Relaxed structures from a DFT study of the reaction Cl* → Cl(g) (desorption of a radical) at a surface Si atom on otherwise H-covered 3C-SiC(001)-2×1

They can include metastable forms and reference structures, such as a clean host or a free molecule. Learned potentials proposed many of the starting structures, and made any amorphous part.

A slab (C48ClH31Si64), relaxed in r2SCAN+rVV10 with the first 48 atoms held:
144
Lattice="12.311 0 0 0 12.311 0 0 0 22.5" pbc="T T F"
H 1.539 1.739 6
H 4.617 1.739 6
H 7.694 1.739 6
H 10.772 1.739 6
H 1.539 4.416 6
H 4.617 4.416 6
H 7.694 4.416 6
H 10.772 4.416 6
H 1.539 7.895 6
H 4.617 7.895 6
H 7.694 7.895 6
H 10.772 7.895 6
H 1.539 10.572 6
H 4.617 10.572 6
H 7.694 10.572 6
H 10.772 10.572 6
Si 1.539 1.21 7.393
Si 4.617 1.21 7.393
Si 7.694 1.21 7.393
Si 10.772 1.21 7.393
Si 1.539 4.946 7.393
Si 4.617 4.946 7.393
Si 7.694 4.946 7.393
Si 10.772 4.946 7.393
Si 1.539 7.365 7.393
Si 4.617 7.365 7.393
Si 7.694 7.365 7.393
Si 10.772 7.365 7.393
Si 1.539 11.101 7.393
Si 4.617 11.101 7.393
Si 7.694 11.101 7.393
Si 10.772 11.101 7.393
C 0 1.539 8.399
C 3.078 1.539 8.399
C 6.156 1.539 8.399
C 9.233 1.539 8.399
C 0 4.617 8.399
C 3.078 4.617 8.399
C 6.156 4.617 8.399
C 9.233 4.617 8.399
C 0 7.694 8.399
C 3.078 7.694 8.399
C 6.156 7.694 8.399
C 9.233 7.694 8.399
C 0 10.772 8.399
C 3.078 10.772 8.399
C 6.156 10.772 8.399
C 9.233 10.772 8.399
Si 3.09 0 9.527
Si 6.144 0 9.527
Si 9.246 0 9.526
Si 12.3 0 9.526
Si 3.09 3.078 9.457
Si 6.143 3.078 9.457
Si 9.244 3.078 9.456
Si 12.3 3.077 9.454
Si 3.09 6.155 9.527
Si 6.143 6.156 9.528
Si 9.245 6.156 9.527
Si 12.299 6.155 9.525
Si 3.09 9.233 9.457
Si 6.143 9.233 9.457
Si 9.244 9.233 9.456
Si 12.3 9.234 9.454
C 1.539 3.077 10.532
C 7.692 3.079 10.537
C 1.539 9.234 10.532
C 7.692 9.232 10.536
C 1.54 0 10.575
C 4.617 0 10.628
C 7.696 0 10.573
C 10.773 0 10.627
C 4.617 3.08 10.59
C 10.773 3.074 10.581
C 1.539 6.155 10.574
C 4.618 6.156 10.632
C 7.693 6.156 10.58
C 10.772 6.155 10.625
C 4.617 9.231 10.59
C 10.773 9.237 10.581
Si 1.54 1.552 11.623
Si 7.695 1.551 11.623
Si 1.538 4.603 11.621
Si 7.696 4.603 11.629
Si 1.538 7.709 11.621
Si 7.696 7.708 11.628
Si 1.54 10.759 11.623
Si 7.695 10.76 11.623
Si 4.617 1.551 11.718
Si 10.773 1.55 11.716
Si 4.613 4.606 11.724
Si 10.775 4.599 11.708
Si 4.613 7.705 11.724
Si 10.776 7.712 11.708
Si 4.617 10.76 11.718
Si 10.773 10.761 11.716
C 0.021 1.545 12.758
C 3.058 1.546 12.761
C 6.178 1.545 12.756
C 9.215 1.545 12.758
C 0.017 4.606 12.752
C 3.053 4.61 12.76
C 6.17 4.615 12.783
C 9.223 4.603 12.752
C 0.017 7.705 12.752
C 3.052 7.701 12.76
C 6.169 7.696 12.783
C 9.223 7.708 12.752
C 0.02 10.766 12.758
C 3.058 10.765 12.761
C 6.178 10.766 12.756
C 9.215 10.766 12.758
Si 0.348 0 13.789
Si 2.73 0 13.79
Si 6.504 0 13.787
Si 8.886 0 13.788
Si 0.347 3.078 13.803
Si 2.728 3.079 13.808
Si 6.507 3.068 13.816
Si 8.889 3.076 13.805
Si 0.337 6.156 13.775
Si 2.705 6.156 13.785
Si 6.564 6.156 13.776
Si 8.914 6.156 13.769
Si 0.347 9.233 13.803
Si 2.728 9.232 13.807
Si 6.506 9.243 13.815
Si 8.889 9.235 13.805
H 3.439 0 15.095
H 5.792 0 15.09
H 9.596 0 15.093
H 11.949 0 15.093
H 5.789 3.032 15.111
H 3.448 3.082 15.106
H 9.608 3.078 15.104
H 11.939 3.08 15.102
H 3.357 6.156 15.11
H 9.589 6.155 15.091
H 11.94 6.156 15.081
H 3.447 9.229 15.107
H 9.608 9.233 15.104
H 11.939 9.23 15.102
H 5.789 9.279 15.111
Cl 5.881 6.156 15.735
